DFT results

| Compound | Space group | Functional | E_form [eV/atom] | observed |
|---|---|---|---|---|
| B6Fe4O13 | P1 | r2SCAN+U | -2.2 | - |
| AlBO3 | R-3 | r²SCAN | -2.8 | - |
| B6SrTcV | Imm2 | r²SCAN | -0.5 | - |
| Rb2BeCl4 | P21/m | GGA-PBE | -1.8 | - |
| TlNpO3 | Pm-3m | r²SCAN | -2.5 | - |
| AgCl4U | P3 | r2SCAN+rVV10 | -1.8 | - |
| AsCaIr | P213 | r²SCAN | -0.9 | - |
| Ge3LaMn | P63/mmc | GGA-PBE | -0.4 | - |
| IrNPU | P4/nmm | r²SCAN | -1.3 | - |
| BaSi2O5 | Cmc21 | GGA-PBE | -2.9 | BaSi2O5 (Pnma): formation enthalpy = -609 kcal/mol (298 K) |
| NaCu2TaS4 | Ama2 | GGA-PBE | -0.8 | - |
| CaNa2O5Ti2 | C2/m | r²SCAN | -2.8 | - |